First-principles data

1. AlGa2 (Fd-3m): MS-B86bl density of states within about 0.2 eV of the Fermi level 0.385 states/eV per atom
2. Zn₂Cu₃Ta (P4/mmm): HSEsol density of states within about 0.2 eV of the Fermi level 0.314 states/eV per atom
3. Zn₂Cd₂LaBa (P-3m1): HSE06 density of states within about 0.2 eV of the Fermi level 0.767 states/eV per atom
4. SnIn₂AgAu₂ (P-4m2), (001) in-plane biaxial strain of -2.25%: HSE12s density of states within about 0.2 eV of the Fermi level 0.288 states/eV per atom, mean in-plane stress, positive in tension -1.332 GPa
5. Mg₃Ba₂Ge (R-3m): SCAN+rVV10 density of states within about 0.2 eV of the Fermi level 0.662 states/eV per atom
6. TaRh (Cmcm): HSE06 density of states within about 0.2 eV of the Fermi level 0.504 states/eV per atom, mean Fermi velocity 4.805 10⁵ m/s
7. anti-ThCr2Si2-type BiLa₂O₂: PBEsol+SOC density of states within about 0.2 eV of the Fermi level 0.171 states/eV per atom
8. W₂TaN₃ (R32): PBEsol density of states within about 0.2 eV of the Fermi level 0.454 states/eV per atom, shear modulus (Hill average) 204.8 GPa, Young's modulus (Hill average) 522.9 GPa, elastic constant C11 677.2 GPa, elastic constant C12 206.5 GPa, elastic constant C13 245.1 GPa
9. AlCuRu (Cmcm): r²SCAN+rVV10 density of states within about 0.2 eV of the Fermi level 0.712 states/eV per atom
10. YBa (P6₃/mmc): HSE06 density of states within about 0.2 eV of the Fermi level 1.462 states/eV per atom
11. SrMgPdGe2 (I-4m2), +1.5% shear strain between [100] and [001]: HSE03 density of states within about 0.2 eV of the Fermi level 0.293 states/eV per atom, energy relative to the unstrained cell 0.787 meV/atom, shear stress 0.778 GPa
12. tungsten semicarbide (R-3m): PBEsol density of states within about 0.2 eV of the Fermi level 0.442 states/eV per atom, mean Fermi velocity 6.297 10⁵ m/s, Drude plasma energy (mean over directions) 6.449 eV, Drude plasma energy (in the basal plane) 6.843 eV, Drude plasma energy (along c) 5.578 eV, resistivity times mean free path, ρλ (mean over directions) 8.414 10⁻¹⁶ Ω m²
13. Sc₃Mg₅ (I4/mmm): MS2 density of states within about 0.2 eV of the Fermi level 0.822 states/eV per atom
14. Al₃Co (P4/mmm): PBEsol density of states within about 0.2 eV of the Fermi level 0.456 states/eV per atom, mean Fermi velocity 5.796 10⁵ m/s, shear modulus (Hill average) 33.29 GPa, Young's modulus (Hill average) 90.82 GPa, elastic constant C11 227.8 GPa, elastic constant C12 70.44 GPa
15. GaCuPdIr (F-43m), (001) in-plane biaxial strain of -1%: HSE06 density of states within about 0.2 eV of the Fermi level 0.245 states/eV per atom, mean Fermi velocity 7.757 10⁵ m/s, energy relative to the unstrained cell 1.741 meV/atom, mean in-plane stress, positive in tension -2.104 GPa
16. Y3RhZn2 (P4/mmm): PBEsol+SOC density of states within about 0.2 eV of the Fermi level 0.739 states/eV per atom